Computed values

HfReSe<sub>3</sub>Te (P3m1) by r2SCAN+rVV10 (remark: doubtful) => average volume per atom 24.6 Å³ per atom